| crystal | symmetry | measured | theory | result |
|---|---|---|---|---|
| MnRbSb | P4/nmm, No. 129 | - | r2SCAN+rVV10 | ρ 4.68 g cm⁻³; signed distance to the hull of all other phases (positive above) -103 meV/atom; cohesive energy (E$_{coh}$) 2.89 eV per atom |
| FeB-type ThSi | - | density = 9.03 g/cm³ (orthorhombic, theoretical density) | r²SCAN | ρ 8.85 g cm⁻³; signed distance to the hull of all other phases (positive above) -50 meV/atom; cohesive energy (E$_{coh}$) 6.02 eV per atom; Fermi-level density of states 0.55 per eV per atom |
| Ti$_2$CrMn$_2$N$_5$ | Cm, No. 8 | - | r2SCAN+rVV10 | ρ 5.32 g cm⁻³; signed distance to the hull of all other phases (positive above) 52 meV/atom; cohesive energy (E$_{coh}$) 5.66 eV per atom |
| Li2Ni3Si | P63/mmc | - | r²SCAN | ρ 5.04 g cm⁻³; signed distance to the hull of all other phases (positive above) 55 meV/atom; cohesive energy (E$_{coh}$) 3.90 eV per atom; Fermi-level density of states 0.52 per eV per atom |